crystal & symmetry & theory & result \\
\hline
Al4Ta2Zr & #139 & PBEsol+SOC & superconducting Tc for a Coulomb pseudopotential of 0.10 0.00 K; superconducting Tc for a Coulomb pseudopotential of 0.16 0.00 K \\
Al2Ga4O9 & #165 & r2SCAN & highest polar LO phonon frequency 780 cm-1 \\